Simulation summary

Cd$_2$SSe in P3m1, No. 156, -4.5% equibiaxial strain in (0001), other strain components zero | DFT-PBE | E$_{strain}$: 43.48 meV atom⁻¹ | ⟨σ$_∥$⟩ (tension positive): -6.014 GPa
BaSrHfTiO6 in Cm, +1% uniaxial strain along [001] | DFT-PBE (remark: doubtful: the reference from which the result counts may be unsound) | E$_{strain}$: 0.546 meV atom⁻¹